formula & symmetry & method & bulk modulus [GPa] \\
\hline
Ga2Al2PSb3 & #160 & PBEsol & 57 \\
NaLiZnPbSe4 & #7 & PBEsol & 30 \\
Cu2CoSiSe4 & #121 & SevenNet-l3i5 (machine-learned potential) & 63 \\
PbSn5Te6 & C2/m & PET-MAD-S 1.6 (machine-learned potential) & 38 \\
Cs4CdHgBr2 & #38 & PET-MAD-S 1.6 (machine-learned potential) & 8 \\
YFe2P2 & #139 & PET-OMat-S (machine-learned potential) & 145 \\
Cd5HgSSe5 & R3 & PET-MAD-S 1.6 (machine-learned potential) & 49 \\
Ag2PbCl4 & #12 & PET-MAD-S 1.6 (machine-learned potential) & 24 \\
Ti2WAl5 & #25 & HSE06 & 134 \\
In4SiGe3O14 & R-3m & MACE-MPA-0 (machine-learned potential) & 195 \\
CaLaLiS3 & C2/m & PET-MAD-S 1.6 (machine-learned potential) & 43 \\
KYF4 & P4/mmm & PBEsol & 69 \\
CdZnSn2Sb4 & #82 & SevenNet-l3i5 (machine-learned potential) & 38 \\
Y2TeH4 & #166 & r2SCAN & 78 \\
CaInAlCl6 & #149 & HISS & 18 \\
W8Hg & I4/mmm & PBEsol & 279 \\